Crystal & Symmetry & System & Method & Remark & Surface energy γ [J m-2] \\
\hline
Mg$_2$Pb$_2$Se$_3$Te & P1 & (010) surface, 8.3 Å thin film & HSE06 & - & 0.27 \\
HfTaW$_2$Si$_2$ & Fmm2 & (110) surface, 8.7 Å thin film & AM05 & doubtful: it includes the strain energy of another functional's geometry & 2.69 \\
Ga$_4$NP$_2$As & P3m1 & (11-20) surface, 5.6 Å thin film & r2SCAN+D3(BJ)+SOC & doubtful: it includes the strain energy of another functional's geometry & 0.76 \\
Sc$_3$AuO$_6$ & P-1 & (100) surface, 12.7 Å thin film & HSE06 & - & 1.39 \\
MgB$_2$C$_2$ & Pnnm & (001) surface, 6.9 Å thin film & HSE06 & - & 2.75 \\
Rb2ZrCl2I4 & C2/m & (001) surface, 19.2 Å film & LDA & doubtful: it includes the strain energy of another functional's geometry & 0.10 \\
Ti$_2$V$_2$CN$_3$ & R-3m & (11-20) surface, 5.9 Å thin film & PBEsol & - & 2.77 \\
IrPdCuGa & F-43m & (110) surface, 10.6 Å film & PBEsol & - & 1.87 \\
PbMn$_2$Cl$_6$ & P-31m & (11-20) surface, 9.7 Å thin film & PET-OMat-S (machine-learned potential) & - & 0.16 \\
Ag3Al7 & C2/m & (110) surface, 5.8 Å film & HSE06 & doubtful: it includes the strain energy of another functional's geometry & 0.74 \\
Fe6Co & R-3 & (11-20) surface, 15.7 Å film & MACE-MPA-0 (machine-learned potential) & - & 2.76 \\
MoCoGa & F-43m & (110) surface, 7.9 Å film & mBEEF & doubtful: it includes the strain energy of another functional's geometry & 2.63 \\
Ca$_3$Zn & Pnma & (010) surface, 14.9 Å thin film & OFR2 & doubtful: it includes the strain energy of another functional's geometry & 0.56 \\
HfNb$_3$CN$_2$ & Imm2 & (010) surface, 11.1 Å thin film & r2SCAN+rVV10 & - & 2.05 \\
Sc$_3$Pd$_2$ & P4/mbm & (100) surface, 10.9 Å thin film & r2SCAN+rVV10 & doubtful: it includes the strain energy of another functional's geometry & 1.69 \\
MoP & I41md & (110) surface, 6.8 Å film & r2SCAN+SOC & - & 2.04 \\